Computed values

BeAgVO4 (I-4), neutral Be interstitial, 35-atom cell
functional: hybrid DFT (HSE06)
calculated E_LUMO − E_HOMO: 2.375 eV
net spin magnetic moment per cell: 2 Bohr magnetons
largest local spin magnetic moment μ_spin: 0.970 Bohr magnetons

MgSSe₅Zn₅ (Pm), point defect P_Se (site 5 of 5), 1 in 10
functional: hybrid DFT (HSE06)
calculated E_LUMO − E_HOMO: 0.000 eV

Ga4Te2SeS, neutral Ga vacancy (site 7 of 8) in a sheet, 32-atom cell
functional: hybrid DFT (HSE06)
calculated E_LUMO − E_HOMO: 0.000 eV

H₆Mg₂Ru (Fm3̄m), neutral point defect V_H, 72-atom cell
functional: DSH
calculated E_LUMO − E_HOMO: 2.062 eV
net spin magnetic moment per cell: 1 Bohr magnetons
largest local spin magnetic moment μ_spin: 0.327 Bohr magnetons

BaCu6SeTe6 (P2), Bi substituting for Te (site 2 of 4), 1 in 12
functional: BEEF-vdW
calculated E_LUMO − E_HOMO: 0.000 eV

thortveitite-type indium germanate (C2/m), point defect Se_In, 1 in 6
functional: DFT (r2SCAN)
remark: doubtful: a missing or small moment may come from starting with too little spin, or none
calculated E_LUMO − E_HOMO: 0.000 eV

B₃P₂Sb (P3m1)
functional: OFR2
calculated E_LUMO − E_HOMO: 0.056 eV

ordered W₀.₅Mo₀.₅S₂ (R3m), point defect Al_Mo (site 2 of 2), 25% Al
functional: r2SCAN+D3(BJ)
calculated E_LUMO − E_HOMO: 0.000 eV

Nb₃Se₅ (P1)
functional: HSEsol
calculated E_LUMO − E_HOMO: 0.000 eV

O₄SbTa (Pnna), point defect Mo_Ta, 1 in 8
functional: hybrid DFT (HSE06)
calculated E_LUMO − E_HOMO: 2.026 eV
net spin magnetic moment per cell: 1 Bohr magnetons
largest local spin magnetic moment μ_spin: 0.521 Bohr magnetons

ordered In₀.₃₇₅Ga₀.₅Al₀.₁₂₅Sb (Cm), neutral point defect Al_Sb (site 7 of 8), 48-atom cell
functional: hybrid DFT (HSE06)
calculated E_LUMO − E_HOMO: 0.000 eV

As₃Ga₅InN₃ (P3m1)
functional: hybrid DFT (HSE06)
calculated E_LUMO − E_HOMO: 0.000 eV

Cd2Hg2SeTe3 (P-4m2), Ag substituting for Hg, 1 in 8
functional: r2SCAN-L
calculated E_LUMO − E_HOMO: 0.000 eV

antiperovskite AlCY₃, point defect Hg_Al, 1 in 8
functional: SCAN+rVV10
calculated E_LUMO − E_HOMO: 0.000 eV

AuKTe (P6₃/mmc), point defect As_Te, 1 in 8
functional: hybrid DFT (HSE06)
calculated E_LUMO − E_HOMO: 0.000 eV

ordered In₀.₂₅Al₀.₇₅P₀.₂₅As₀.₇₅ (Pmm2), neutral point defect P_In, 32-atom cell
functional: hybrid DFT (HSE06)
remark: doubtful: the k-points may have missed a band edge, or a crossing of bands
calculated E_LUMO − E_HOMO: 0.508 eV